{"compound": "gaseous SbHBr", "system": "name: bromohydridoantimony", "method": "binary-encounter-Bethe (BEB) theory on Hartree-Fock orbitals with an ωB97M-V threshold", "remark": "not checked against measurements", "total electron-impact ionization cross section at 70 eV [Å²]": 9.15, "total electron-impact ionization cross section at 100 eV [Å²]": 8.35, "total electron-impact ionization cross section at 200 eV [Å²]": 6.04, "total electron-impact ionization cross section at 500 eV [Å²]": 3.30, "total electron-impact ionization cross section at 1000 eV [Å²]": 1.94}
{"compound": "gaseous WF3(NH2)", "system": "name: amidotrifluorotungsten", "method": "binary-encounter-Bethe (BEB) theory on Hartree-Fock orbitals with an ωB97M-V threshold", "remark": "not checked against measurements; Hartree-Fock's electronic state may differ from DFT's", "total electron-impact ionization cross section at 70 eV [Å²]": 8.78, "total electron-impact ionization cross section at 100 eV [Å²]": 9.17, "total electron-impact ionization cross section at 200 eV [Å²]": 8.11, "total electron-impact ionization cross section at 500 eV [Å²]": 5.22, "total electron-impact ionization cross section at 1000 eV [Å²]": 3.29}
{"compound": "gaseous GeCl2(NCMe)", "system": "name: (acetonitrile)dichlorogermanium", "method": "binary-encounter-Bethe (BEB) theory on Hartree-Fock orbitals with an ωB97M-V threshold", "remark": "not checked against measurements", "total electron-impact ionization cross section at 70 eV [Å²]": 15.9, "total electron-impact ionization cross section at 100 eV [Å²]": 15.2, "total electron-impact ionization cross section at 200 eV [Å²]": 11.8, "total electron-impact ionization cross section at 500 eV [Å²]": 6.77, "total electron-impact ionization cross section at 1000 eV [Å²]": 4.07}
{"compound": "gaseous Zr(NH2)3(NMe2)", "system": "name: triamido(dimethylamido)zirconium", "method": "binary-encounter-Bethe (BEB) theory on Hartree-Fock orbitals with an ωB97M-V threshold", "remark": "not checked against measurements; Hartree-Fock's electronic state may differ from DFT's", "total electron-impact ionization cross section at 70 eV [Å²]": 20.0, "total electron-impact ionization cross section at 100 eV [Å²]": 19.6, "total electron-impact ionization cross section at 200 eV [Å²]": 15.7, "total electron-impact ionization cross section at 500 eV [Å²]": 9.32, "total electron-impact ionization cross section at 1000 eV [Å²]": 5.67}
{"compound": "gaseous IrH(CO)2", "system": "name: dicarbonylhydridoiridium", "method": "binary-encounter-Bethe (BEB) theory on Hartree-Fock orbitals with an ωB97M-V threshold", "remark": "not checked against measurements; Hartree-Fock's electronic state may differ from DFT's", "total electron-impact ionization cross section at 70 eV [Å²]": 11.7, "total electron-impact ionization cross section at 100 eV [Å²]": 11.7, "total electron-impact ionization cross section at 200 eV [Å²]": 9.71, "total electron-impact ionization cross section at 500 eV [Å²]": 5.94, "total electron-impact ionization cross section at 1000 eV [Å²]": 3.66}
{"compound": "gaseous Co(CO)3(NO)", "system": "name: tricarbonyl(nitrosyl)cobalt", "method": "binary-encounter-Bethe (BEB) theory on Hartree-Fock orbitals with an ωB97M-V threshold", "remark": "not checked against measurements; its ionization threshold is unsure; Hartree-Fock's electronic state may differ from DFT's; spin-contaminated", "total electron-impact ionization cross section at 70 eV [Å²]": 11.5, "total electron-impact ionization cross section at 100 eV [Å²]": 12.3, "total electron-impact ionization cross section at 200 eV [Å²]": 11.1, "total electron-impact ionization cross section at 500 eV [Å²]": 7.35, "total electron-impact ionization cross section at 1000 eV [Å²]": 4.69}
{"compound": "gaseous MoO2Br", "system": "name: bromodioxomolybdenum", "method": "binary-encounter-Bethe (BEB) theory on Hartree-Fock orbitals with an ωB97M-V threshold", "remark": "not checked against measurements; Hartree-Fock's electronic state may differ from DFT's", "total electron-impact ionization cross section at 70 eV [Å²]": 9.78, "total electron-impact ionization cross section at 100 eV [Å²]": 9.73, "total electron-impact ionization cross section at 200 eV [Å²]": 8.02, "total electron-impact ionization cross section at 500 eV [Å²]": 4.87, "total electron-impact ionization cross section at 1000 eV [Å²]": 3.00}
{"compound": "gaseous ZrCpBr3", "system": "name: tribromo(cyclopentadienyl)zirconium", "method": "binary-encounter-Bethe (BEB) theory on Hartree-Fock orbitals with an ωB97M-V threshold", "remark": "not checked against measurements; Hartree-Fock's electronic state may differ from DFT's", "total electron-impact ionization cross section at 70 eV [Å²]": 25.3, "total electron-impact ionization cross section at 100 eV [Å²]": 24.2, "total electron-impact ionization cross section at 200 eV [Å²]": 18.7, "total electron-impact ionization cross section at 500 eV [Å²]": 10.7, "total electron-impact ionization cross section at 1000 eV [Å²]": 6.45}
{"compound": "gaseous MoF3Cl", "system": "name: chlorotrifluoromolybdenum", "method": "binary-encounter-Bethe (BEB) theory on Hartree-Fock orbitals with an ωB97M-V threshold", "remark": "not checked against measurements; Hartree-Fock's electronic state may differ from DFT's", "total electron-impact ionization cross section at 70 eV [Å²]": 8.96, "total electron-impact ionization cross section at 100 eV [Å²]": 9.33, "total electron-impact ionization cross section at 200 eV [Å²]": 8.22, "total electron-impact ionization cross section at 500 eV [Å²]": 5.26, "total electron-impact ionization cross section at 1000 eV [Å²]": 3.31}
{"compound": "gaseous Ir(PF3)2", "system": "name: bis(trifluorophosphine)iridium", "method": "binary-encounter-Bethe (BEB) theory on Hartree-Fock orbitals with an ωB97M-V threshold", "remark": "not checked against measurements; Hartree-Fock's electronic state may differ from DFT's", "total electron-impact ionization cross section at 70 eV [Å²]": 15.2, "total electron-impact ionization cross section at 100 eV [Å²]": 15.8, "total electron-impact ionization cross section at 200 eV [Å²]": 13.9, "total electron-impact ionization cross section at 500 eV [Å²]": 8.97, "total electron-impact ionization cross section at 1000 eV [Å²]": 5.65}
{"compound": "gaseous YMe2(OH)", "system": "name: hydroxodimethylyttrium", "method": "binary-encounter-Bethe (BEB) theory on Hartree-Fock orbitals with an ωB97M-V threshold", "remark": "not checked against measurements; Hartree-Fock's electronic state may differ from DFT's", "total electron-impact ionization cross section at 70 eV [Å²]": 13.0, "total electron-impact ionization cross section at 100 eV [Å²]": 12.6, "total electron-impact ionization cross section at 200 eV [Å²]": 9.94, "total electron-impact ionization cross section at 500 eV [Å²]": 5.83, "total electron-impact ionization cross section at 1000 eV [Å²]": 3.53}
{"compound": "gaseous MoCl2I", "system": "name: dichloroiodomolybdenum", "method": "binary-encounter-Bethe (BEB) theory on Hartree-Fock orbitals with an ωB97M-V threshold", "remark": "not checked against measurements; Hartree-Fock's electronic state may differ from DFT's", "total electron-impact ionization cross section at 70 eV [Å²]": 14.9, "total electron-impact ionization cross section at 100 eV [Å²]": 14.2, "total electron-impact ionization cross section at 200 eV [Å²]": 10.9, "total electron-impact ionization cross section at 500 eV [Å²]": 6.28, "total electron-impact ionization cross section at 1000 eV [Å²]": 3.77}
{"compound": "gaseous CCl2I", "system": "name: dichloroiodomethyl radical", "method": "binary-encounter-Bethe (BEB) theory on Hartree-Fock orbitals with an ωB97M-V threshold", "remark": "not checked against measurements", "total electron-impact ionization cross section at 70 eV [Å²]": 12.7, "total electron-impact ionization cross section at 100 eV [Å²]": 12.0, "total electron-impact ionization cross section at 200 eV [Å²]": 9.13, "total electron-impact ionization cross section at 500 eV [Å²]": 5.17, "total electron-impact ionization cross section at 1000 eV [Å²]": 3.09}
{"compound": "gaseous Pt(OH)2", "system": "name: dihydroxoplatinum", "method": "binary-encounter-Bethe (BEB) theory on Hartree-Fock orbitals with an ωB97M-V threshold", "remark": "not checked against measurements; its ionization threshold is unsure; Hartree-Fock's electronic state may differ from DFT's; a ground state's spin is unsure", "total electron-impact ionization cross section at 70 eV [Å²]": 8.61, "total electron-impact ionization cross section at 100 eV [Å²]": 8.75, "total electron-impact ionization cross section at 200 eV [Å²]": 7.47, "total electron-impact ionization cross section at 500 eV [Å²]": 4.67, "total electron-impact ionization cross section at 1000 eV [Å²]": 2.90}
{"compound": "gaseous Si(SH)4", "system": "name: tetrakis(sulfanyl)silane", "method": "binary-encounter-Bethe (BEB) theory on Hartree-Fock orbitals with an ωB97M-V threshold", "remark": "not checked against measurements", "total electron-impact ionization cross section at 70 eV [Å²]": 18.2, "total electron-impact ionization cross section at 100 eV [Å²]": 17.0, "total electron-impact ionization cross section at 200 eV [Å²]": 12.7, "total electron-impact ionization cross section at 500 eV [Å²]": 7.08, "total electron-impact ionization cross section at 1000 eV [Å²]": 4.20}
{"compound": "gaseous Ge(allyl)Cl3", "system": "name: (allyl)trichlorogermane", "method": "binary-encounter-Bethe (BEB) theory on Hartree-Fock orbitals with an ωB97M-V threshold", "remark": "not checked against measurements", "total electron-impact ionization cross section at 70 eV [Å²]": 18.5, "total electron-impact ionization cross section at 100 eV [Å²]": 17.9, "total electron-impact ionization cross section at 200 eV [Å²]": 14.0, "total electron-impact ionization cross section at 500 eV [Å²]": 8.06, "total electron-impact ionization cross section at 1000 eV [Å²]": 4.84}
{"compound": "gaseous MgEt(NH2)", "system": "name: amido(ethyl)magnesium", "method": "binary-encounter-Bethe (BEB) theory on Hartree-Fock orbitals with an ωB97M-V threshold", "remark": "not checked against measurements", "total electron-impact ionization cross section at 70 eV [Å²]": 11.6, "total electron-impact ionization cross section at 100 eV [Å²]": 11.1, "total electron-impact ionization cross section at 200 eV [Å²]": 8.53, "total electron-impact ionization cross section at 500 eV [Å²]": 4.89, "total electron-impact ionization cross section at 1000 eV [Å²]": 2.94}
{"compound": "gaseous SbMe2(SMe)", "system": "name: (methanethiolato)dimethylantimony", "method": "binary-encounter-Bethe (BEB) theory on Hartree-Fock orbitals with an ωB97M-V threshold", "remark": "not checked against measurements", "total electron-impact ionization cross section at 70 eV [Å²]": 17.4, "total electron-impact ionization cross section at 100 eV [Å²]": 16.4, "total electron-impact ionization cross section at 200 eV [Å²]": 12.4, "total electron-impact ionization cross section at 500 eV [Å²]": 6.99, "total electron-impact ionization cross section at 1000 eV [Å²]": 4.17}
{"compound": "gaseous HOI", "system": "name: hypoiodous acid", "method": "binary-encounter-Bethe (BEB) theory on Hartree-Fock orbitals with an ωB97M-V threshold", "remark": "not checked against measurements", "total electron-impact ionization cross section at 70 eV [Å²]": 6.72, "total electron-impact ionization cross section at 100 eV [Å²]": 6.40, "total electron-impact ionization cross section at 200 eV [Å²]": 4.94, "total electron-impact ionization cross section at 500 eV [Å²]": 2.85, "total electron-impact ionization cross section at 1000 eV [Å²]": 1.72}
{"compound": "gaseous NiCl2(NCMe)", "system": "name: (acetonitrile)dichloronickel", "method": "binary-encounter-Bethe (BEB) theory on Hartree-Fock orbitals with an ωB97M-V threshold", "remark": "not checked against measurements; Hartree-Fock's electronic state may differ from DFT's", "total electron-impact ionization cross section at 70 eV [Å²]": 14.6, "total electron-impact ionization cross section at 100 eV [Å²]": 14.4, "total electron-impact ionization cross section at 200 eV [Å²]": 11.8, "total electron-impact ionization cross section at 500 eV [Å²]": 7.19, "total electron-impact ionization cross section at 1000 eV [Å²]": 4.45}
{"compound": "gaseous SeCl(NH2)", "system": "name: amidochloroselenium", "method": "binary-encounter-Bethe (BEB) theory on Hartree-Fock orbitals with an ωB97M-V threshold", "remark": "not checked against measurements", "total electron-impact ionization cross section at 70 eV [Å²]": 9.64, "total electron-impact ionization cross section at 100 eV [Å²]": 9.20, "total electron-impact ionization cross section at 200 eV [Å²]": 7.09, "total electron-impact ionization cross section at 500 eV [Å²]": 4.06, "total electron-impact ionization cross section at 1000 eV [Å²]": 2.43}
{"compound": "gaseous AlOI", "system": "name: iodooxoaluminium", "method": "binary-encounter-Bethe (BEB) theory on Hartree-Fock orbitals with an ωB97M-V threshold", "remark": "not checked against measurements", "total electron-impact ionization cross section at 70 eV [Å²]": 9.35, "total electron-impact ionization cross section at 100 eV [Å²]": 8.83, "total electron-impact ionization cross section at 200 eV [Å²]": 6.75, "total electron-impact ionization cross section at 500 eV [Å²]": 3.85, "total electron-impact ionization cross section at 1000 eV [Å²]": 2.30}
{"compound": "gaseous Zn(NCO)", "system": "name: (isocyanato)zinc", "method": "binary-encounter-Bethe (BEB) theory on Hartree-Fock orbitals with an ωB97M-V threshold", "remark": "not checked against measurements", "total electron-impact ionization cross section at 70 eV [Å²]": 6.92, "total electron-impact ionization cross section at 100 eV [Å²]": 7.02, "total electron-impact ionization cross section at 200 eV [Å²]": 6.10, "total electron-impact ionization cross section at 500 eV [Å²]": 3.99, "total electron-impact ionization cross section at 1000 eV [Å²]": 2.57}
{"compound": "gaseous Sb(OMe)3", "system": "name: trimethoxoantimony", "method": "binary-encounter-Bethe (BEB) theory on Hartree-Fock orbitals with an ωB97M-V threshold", "remark": "not checked against measurements", "total electron-impact ionization cross section at 70 eV [Å²]": 16.1, "total electron-impact ionization cross section at 100 eV [Å²]": 16.0, "total electron-impact ionization cross section at 200 eV [Å²]": 13.2, "total electron-impact ionization cross section at 500 eV [Å²]": 7.91, "total electron-impact ionization cross section at 1000 eV [Å²]": 4.84}
{"compound": "gaseous SnI4", "system": "name: tin tetraiodide", "method": "binary-encounter-Bethe (BEB) theory on Hartree-Fock orbitals with an ωB97M-V threshold", "remark": "not checked against measurements", "total electron-impact ionization cross section at 70 eV [Å²]": 23.5, "total electron-impact ionization cross section at 100 eV [Å²]": 21.3, "total electron-impact ionization cross section at 200 eV [Å²]": 15.3, "total electron-impact ionization cross section at 500 eV [Å²]": 8.29, "total electron-impact ionization cross section at 1000 eV [Å²]": 4.86}
{"compound": "gaseous IrHF", "system": "name: fluorohydridoiridium", "method": "binary-encounter-Bethe (BEB) theory on Hartree-Fock orbitals with an ωB97M-V threshold", "remark": "not checked against measurements; Hartree-Fock's electronic state may differ from DFT's; a ground state's spin is unsure", "total electron-impact ionization cross section at 70 eV [Å²]": 7.45, "total electron-impact ionization cross section at 100 eV [Å²]": 7.45, "total electron-impact ionization cross section at 200 eV [Å²]": 6.25, "total electron-impact ionization cross section at 500 eV [Å²]": 3.87, "total electron-impact ionization cross section at 1000 eV [Å²]": 2.40}
{"compound": "gaseous Te(SiH3)Cl", "system": "name: chloro(silyl)tellurium", "method": "binary-encounter-Bethe (BEB) theory on Hartree-Fock orbitals with an ωB97M-V threshold", "remark": "not checked against measurements", "total electron-impact ionization cross section at 70 eV [Å²]": 12.5, "total electron-impact ionization cross section at 100 eV [Å²]": 11.5, "total electron-impact ionization cross section at 200 eV [Å²]": 8.48, "total electron-impact ionization cross section at 500 eV [Å²]": 4.69, "total electron-impact ionization cross section at 1000 eV [Å²]": 2.77}
{"compound": "gaseous RuI(CO)3", "system": "name: tricarbonyliodoruthenium", "method": "binary-encounter-Bethe (BEB) theory on Hartree-Fock orbitals with an ωB97M-V threshold", "remark": "not checked against measurements; Hartree-Fock's electronic state may differ from DFT's", "total electron-impact ionization cross section at 70 eV [Å²]": 17.5, "total electron-impact ionization cross section at 100 eV [Å²]": 17.2, "total electron-impact ionization cross section at 200 eV [Å²]": 13.9, "total electron-impact ionization cross section at 500 eV [Å²]": 8.40, "total electron-impact ionization cross section at 1000 eV [Å²]": 5.16}
{"compound": "gaseous NiBr(NH2)", "system": "name: amidobromonickel", "method": "binary-encounter-Bethe (BEB) theory on Hartree-Fock orbitals with an ωB97M-V threshold", "remark": "not checked against measurements; its ionization threshold is unsure; Hartree-Fock's electronic state may differ from DFT's", "total electron-impact ionization cross section at 70 eV [Å²]": 9.30, "total electron-impact ionization cross section at 100 eV [Å²]": 9.05, "total electron-impact ionization cross section at 200 eV [Å²]": 7.37, "total electron-impact ionization cross section at 500 eV [Å²]": 4.55, "total electron-impact ionization cross section at 1000 eV [Å²]": 2.84}
{"compound": "gaseous CrOF", "system": "name: fluorooxochromium", "method": "binary-encounter-Bethe (BEB) theory on Hartree-Fock orbitals with an ωB97M-V threshold", "remark": "not checked against measurements; its ionization threshold is unsure; Hartree-Fock's electronic state may differ from DFT's", "total electron-impact ionization cross section at 70 eV [Å²]": 4.88, "total electron-impact ionization cross section at 100 eV [Å²]": 5.21, "total electron-impact ionization cross section at 200 eV [Å²]": 4.81, "total electron-impact ionization cross section at 500 eV [Å²]": 3.22, "total electron-impact ionization cross section at 1000 eV [Å²]": 2.07}
{"compound": "gaseous SiH2F", "system": "name: fluorosilyl radical", "method": "binary-encounter-Bethe (BEB) theory on Hartree-Fock orbitals with an ωB97M-V threshold", "remark": "not checked against measurements", "total electron-impact ionization cross section at 70 eV [Å²]": 4.64, "total electron-impact ionization cross section at 100 eV [Å²]": 4.55, "total electron-impact ionization cross section at 200 eV [Å²]": 3.68, "total electron-impact ionization cross section at 500 eV [Å²]": 2.21, "total electron-impact ionization cross section at 1000 eV [Å²]": 1.35}
{"compound": "gaseous MnS2", "system": "name: manganese disulfide", "method": "binary-encounter-Bethe (BEB) theory on Hartree-Fock orbitals with an ωB97M-V threshold", "remark": "not checked against measurements; its ionization threshold is unsure; Hartree-Fock's electronic state may differ from DFT's; spin-contaminated", "total electron-impact ionization cross section at 70 eV [Å²]": 10.5, "total electron-impact ionization cross section at 100 eV [Å²]": 9.86, "total electron-impact ionization cross section at 200 eV [Å²]": 7.60, "total electron-impact ionization cross section at 500 eV [Å²]": 4.45, "total electron-impact ionization cross section at 1000 eV [Å²]": 2.71}